DFT results

NiRh2Te4 (Fd-3m) by DFT (r2SCAN) => C_abs/V of a small sphere in water (400–700 nm) 16 μm²/μm³, C_abs/V of a small sphere in water (700–1350 nm) 5.7 μm²/μm³
CaCo2Ge2 (I4/mmm) by DFT (r2SCAN) => formation energy per atom -0.40 eV per atom
Mn2Ni5As3 (Cmc2_1) by DFT (r2SCAN) => calculated bandgap energy 0.00 eV
CsEu(SO4)2 (P-3) by DFT (r2SCAN) => ab-plane hole mass 9.4 m_0
Ni3Cu2 (R-3m) by DFT (r2SCAN) => B_0 194 GPa
AcPdPt2Ga2 (P-3m1) by DFT (r2SCAN) => Ac 6d contribution to N(E_F) in states per eV per Ac atom 0.44, Ac 5f contribution to N(E_F) in states per eV per Ac atom 0.080, Pd 4d contribution to N(E_F) in states per eV per Pd atom 0.18, Pt 5d contribution to N(E_F) in states per eV per Pt atom 0.16, Ga 4s contribution to N(E_F) in states per eV per Ga atom 0.046, Ga 4p contribution to N(E_F) in states per eV per Ga atom 0.39
beta-Pb3(PO4)2 by r²SCAN+rVV10 => average Pb Bader charge 1.53 e, average P Bader charge 3.85 e, average O Bader charge -1.54 e
AgAuZn4 (C2/m) by DFT (r2SCAN) => volume 15.0 Å^3/atom
Ti4RuS8 (C2/m) by DFT (r2SCAN) (remark: metallic, and in good metals electrons carry most of the heat) => bulk-to-shear modulus ratio 1.46, compressional wave velocity 6.39 km/s, sound velocity v_T (shear mode) 3.82 km/s, Debye velocity 4.23 km/s, Debye temperature 485 K, minimum lattice thermal conductivity 1.2 W/mK
PdPtAuTe4 (Imma) by r²SCAN+rVV10 => volume 26.2 Å^3/atom
CuSc2Se4 (Fd-3m) by DFT (r2SCAN) => Cu–Se nearest-neighbor distance 2.41 Å, Sc–Se nearest-neighbor distance 2.69 Å
Sc2Ti4Ga3N3 (C2/c) by DFT (r2SCAN) => formation energy per atom -1.36 eV per atom
Sr2MgAg3In4 (P-4m2) by DFT (r2SCAN) => maximum ρλ over the transport axes 20.0 ×10⁻¹⁶ Ω m²
Ca2ZnAl6 (C2/m) by DFT (r2SCAN) => Zn quadrupolar coupling constant C_Q (absolute value) 1.28 MHz, highest nuclear quadrupole resonance frequency of zinc 0.367 MHz
Y6MnSn2 (P-62m) by r²SCAN+SOC => magnetocrystalline anisotropy coefficient 0.073 MJ/m³, magneto-crystalline anisotropy energy E_MCA 0.12 meV per magnetic atom
Sr3Ta2O8 (C2/c) by DFT (r2SCAN) => average Sr Bader charge 1.63 e, average Ta Bader charge 2.93 e, average O Bader charge -1.34 e